PBEsol predicts that Mg on C's site in 4H-SiC [P63mc] (4H polytype, quasi-cubic (k) C site, charge +4, Mg relaxed off the site, like an interstitial beside a vacancy) (remark: from a small supercell, whose images affect the defect strongly; rough, as an atom is too loosely held to be harmonic) has an on-site force constant of Mg (softest direction) of 2.1 eV/Å², an on-site force constant of Mg (intermediate direction) of 6.5 eV/Å² and an on-site force constant of Mg (stiffest direction) of 16.4 eV/Å².